InCoZrMg (space group P4$_{2}$/mmc, #131) by PBEsol -> ρ 6.941 g/cm³, avg. NN distance r$_{NN}$ 2.835 Å
Ag$_{2}$Se (space group Cmcm, #63) by r²SCAN -> ρ 7.122 g/cm³, avg. NN distance r$_{NN}$ 2.556 Å, lattice constant a 4.700 Å, cell parameter along the b axis 7.778 Å, lattice parameter c 7.519 Å, mean bond length between the Se site and its 5 nearest neighbours 2.603 Å [observed: Ag2Se (P212121): density 8 g/cm³]
Al$_{13}$C$_{2}$ (space group R$\bar{3}$m, #166) by r²SCAN -> ρ 2.008 g/cm³, avg. NN distance r$_{NN}$ 2.175 Å, lattice constant a 7.659 Å, lattice parameter c 18.30 Å, average distance from the Al site to its first coordination shell 2.603 Å
V6NiSn (space group Pm-3) by PBEsol -> ρ 7.421 g/cm³, avg. NN distance r$_{NN}$ 2.338 Å, lattice constant a 4.763 Å, mean bond length between the Sn site and its 12 nearest neighbours 2.698 Å